Computed values

Calculations on zinc-blende magnesium telluride ((110) plane strained biaxially by -0.5%) with PBEsol yield a static permittivity of 8. As measured, unstrained MgTe (β, wurtzite, P63mc) has a static permittivity of 6.1.